Simulation summary

- Ca<sub>2</sub>TeF<sub>2</sub> in I4/mmm, tetragonal, Ca-site Ag (Ag<sub>Ca</sub>), 1/10 substitution: rMS-RPBEl (remark: doubtful: it includes the strain energy of another functional's geometry) substitution energy 4.14 eV
- D022 NbPd<sub>3</sub>, Pd-site Au (Au<sub>Pd</sub>) (site 1 of 2), 1/27 substitution: r2SCAN+D3(BJ)-ATM substitution energy 0.36 eV